With HSE06 (relaxed in HSE06), we obtain for fluorine incorporated in place of oxygen in a low-density amorphous InGaZnO$_{4}$ network (mass density 5.53 g/cm³) (fourfold O site in the pristine host, with Ga at 1.90 Å, Zn at 2.02 and 2.12 Å, and In at 2.11 Å) (remark: a learned potential made the glass; not checked against measurements; one site in one model; one of its charges may have a lower form; the ion has left its site, so it's more like an interstitial near a neutral vacancy; it settled at another place or with other bonds; includes a lasting rearrangement of the glass) a transition level ε(+1/−1) measured down from the CBM of -0.45 eV.